Computed values

compound & space group & case & method & result \\
\hline
PbBi$_2$Si$_3$O$_9$(TeO$_3$) & P2$_1$3, cubic & temperature: 300 & r²SCAN & lattice thermal conductivity along c at 300 K by the Boltzmann equation in r2SCAN 1.80 W/(m K) \\
GaO & P42/m & temperature: 300 & r²SCAN & lattice thermal conductivity along c at 300 K by the Boltzmann equation in r2SCAN 45.09 W/(m K) \\
ZnBeTe$_2$ & R3m, rhombohedral & temperature: 300 & r2SCAN+rVV10 & lattice thermal conductivity along c at 300 K by the Boltzmann equation in r2SCAN 19.69 W/(m K); rise in the lattice thermal conductivity in r2SCAN with dispersion forces at 300 K with one isotope of each element 8.3 % \\
Ag$_2$MgGeTe$_4$ & I$\bar{4}$2m, tetragonal & temperature: 300 & r²SCAN & lattice thermal conductivity along c at 300 K by the Boltzmann equation in r2SCAN 0.88 W/(m K) \\
2H-WSeS & - & temperature: 300 & r2SCAN+rVV10 & lattice thermal conductivity along c at 300 K by the Boltzmann equation in r2SCAN 3.24 W/(m K); rise in the lattice thermal conductivity in r2SCAN with dispersion forces at 300 K with one isotope of each element 7.8 % \\
CuAu-ordered CuAlSe$_2$ & P$\bar{4}$m2, tetragonal & temperature: 300 & r²SCAN & lattice thermal conductivity along c at 300 K by the Boltzmann equation in r2SCAN 6.73 W/(m K) \\
RaIn$_4$Se$_7$ & Pmn2$_1$, orthorhombic & temperature: 300 & r²SCAN & lattice thermal conductivity along c at 300 K by the Boltzmann equation in r2SCAN 0.43 W/(m K) \\
La$_2$YGa$_3$Al$_2$O$_{12}$ & I4$_1$/acd, tetragonal & temperature: 300 & r²SCAN & lattice thermal conductivity along c at 300 K by the Boltzmann equation in r2SCAN 7.47 W/(m K) \\